First-principles data

[hybrid DFT (HSE06)] SnPbF₆ (space group R3̄, rhombohedral): calculated least direct gap = 7.06 eV
[LDA] HfN/2.1 nm HfO₂/0.5 nm SiO₂ gate stack (cap plane: 2 Nb, O plane: 3 C): threshold voltage = 0.531 V, log10 of the gate leakage = -5.33 A/cm², channel charge = 2.74 10¹²/cm², effective work function = 4.73 eV, work of separation = 9.21 J/m²